Computed values

O vacancy with added 2 H near the interface of orthorhombic Hf0.5Zr0.5O2(100) on amorphous SiO2, d = 0.7 Å from interface 1, in the o-Hf₀.₅Zr₀.₅O₂ region by HISS (remark: one site in one model; the same calculation in HSE06 missed its lab check) => thermodynamic transition level (+2/0) with respect to the valence band maximum of orthorhombic Hf₀.₅Zr₀.₅O₂ 4.98 eV